Simulation summary

Compound	Space group	Case	Functional	Calculated density [g cm⁻³]	Volumetric strain with respect to the ideal crystal with an equal number of sites (error bar of at least 0.5 percentage points) [%]
tantalum metal (Ta)	Im-3m	randomly placed Cu atoms on Ta sites, 6.0 per 100 lattice sites	DFT (PBEsol)	16.8	-1.8
CuAl2	I4/mcm	randomly placed Ir atoms on Cu sites, 2.9 per 100 lattice sites, or 9% of the Cu sites	DFT (PBEsol)	4.88	0.7